Computed values

D03 AlCu3 (under uniaxial strain of -1% in the [001] direction) was studied in DFT-r2SCAN, where its mass per unit volume equals 7.484 g/cm³, its mean nearest-neighbor separation equals 2.503 angstrom, its minimum distance from Cu to its nearest neighbors equals 2.503 angstrom, its longest Cu–neighbour distance in the first coordination sphere equals 2.503 angstrom and its mean transverse strain ε_trans equals 0.457 %.
SnPtS2Te2 (space group P3m1, #156) was studied in r2SCAN+D3(BJ), where its mass per unit volume equals 6.931 g/cm³, its mean nearest-neighbor separation equals 2.642 angstrom, its length of lattice vector a equals 3.834 angstrom, its c lattice constant equals 11.91 angstrom and its ⟨d_NN⟩ (Pt site, 6-fold coordination) equals 2.660 angstrom.
Within WC, B3AlP2As2 (space group R3m, #160) is found to have a mean density of states in a window of roughly ±0.2 eV centred on E_F of 0.134 states/eV per atom.
YTaAl4 (space group F-43m) was studied in SCAN, where its calculated bandgap energy equals 0.00 eV.